Computed values

With ωB97M-V/SMD//B3LYP-D4 with no outer waters, we obtain for [Ag(NO$_3$)$_2$(H$_2$O)$_2$]⁻(aq) (roughly seesaw, singlet, ligand bound by 2 O; ligand, in any protonation state: nitrate) a lowest Wiberg bond index from silver to the ligand's O of 0.06, a max Ag–O(ligand) WBI of 0.07, a minimum Ag–water Wiberg bond order of 0.14 and a largest Ag–water Wiberg bond order of 0.15.